Simulation summary

When orthorhombic MgCd₂Se₃ in Imm2 is calculated with r2SCAN meta-GGA, the ε_inf is 5.54, the wavenumber of the lowest optical phonon at the Γ point is 44 1/cm and the frequency of the highest phonon mode is 305 1/cm. When monoclinic Ca₂ScRuO₆ in P2₁/c is calculated with HSE06, on the structure from r²SCAN, the ε_inf is 5.18. We ran r2SCAN meta-GGA on rhombohedral Y₉AlGe₃S₂₁ in R3 and found that its ε_inf is 6.64, its wavenumber of the lowest optical phonon at the Γ point is 48 1/cm, its highest zone-centre vibrational frequency including the LO shift is 435 1/cm and its average frequency of the IR-active modes is 175 1/cm. When triclinic CdAuO₂ in P1̄ is calculated with HSEsol, the ε_inf is 5.67, the wavenumber of the lowest optical phonon at the Γ point is 89 1/cm and the highest zone-centre vibrational frequency including the LO shift is 724 1/cm. We ran r²SCAN0 on triclinic MgGaF₅ in P1 and found that its ε_inf is 1.94, its wavenumber of the lowest optical phonon at the Γ point is 54 1/cm and its highest zone-centre vibrational frequency including the LO shift is 754 1/cm. In the lab, HfSiO4 (phase not stated) shows an electronic permittivity of 3.8. We ran HSE06 hybrid DFT on tetragonal hafnium silicate in I4₁/amd and found that its ε_inf is 3.53, its wavenumber of the lowest optical phonon at the Γ point is 150 1/cm, its highest zone-centre vibrational frequency including the LO shift is 1118 1/cm and its average frequency of the IR-active modes is 287 1/cm. When chalcopyrite BeSnAs₂ in I4̄2d is calculated with HSEsol, the ε_inf is 10.89, the wavenumber of the lowest optical phonon at the Γ point is 83 1/cm and the highest zone-centre vibrational frequency including the LO shift is 554 1/cm. We ran PBEsol+U, on the structure from r²SCAN+U on monoclinic Ag₂NiMnO₄ in P2/m and found that its ε_inf is 10.05. When Rb2TiCl4F2 in C2/m is calculated with r²SCANh, the ε_inf is 2.60, the wavenumber of the lowest optical phonon at the Γ point is 46 1/cm and the highest zone-centre vibrational frequency including the LO shift is 664 1/cm. When tetragonal NaAgGa₂O₄ in I4̄ is calculated with r²SCANh, the ε_inf is 3.42, the wavenumber of the lowest optical phonon at the Γ point is 73 1/cm and the highest zone-centre vibrational frequency including the LO shift is 759 1/cm. When tetragonal Li₂CaSiS₄ in I4̄2m is calculated with r2SCAN meta-GGA, the ε_inf is 4.51, the wavenumber of the lowest optical phonon at the Γ point is 130 1/cm, the highest zone-centre vibrational frequency including the LO shift is 571 1/cm and the average frequency of the IR-active modes is 154 1/cm. We ran r²SCANh on monoclinic Al₄TiO₈ in C2/m and found that its ε_inf is 3.35, its wavenumber of the lowest optical phonon at the Γ point is 109 1/cm and its highest zone-centre vibrational frequency including the LO shift is 943 1/cm.